DFT results

Calculations on Zn substituting for Fe in Hf5FeSb2 in C2/c (1 in 4) with N12 yield an average DOS within approximately ±0.4 eV of the Fermi level of 0.884 states/eV per atom.
With r2SCAN+SOC, we obtain for Hg replacing Au (Hg_Au) (next to 4 In and 4 Sb) in Au3 Bi1 In3 Sb2 in P3m1, #156 (substituted fraction x = 1/12) an average DOS within approximately ±0.4 eV of the Fermi level of 0.388 states/eV per atom.
Calculations on TaRuP in Pnma with optB88-vdW yield an average DOS within approximately ±0.4 eV of the Fermi level of 0.352 states/eV per atom.
Calculations on Ge1 In1 Pd4 Pt1 in P4/mmm, #123 with v2-sregTM yield an average DOS within approximately ±0.4 eV of the Fermi level of 0.461 states/eV per atom.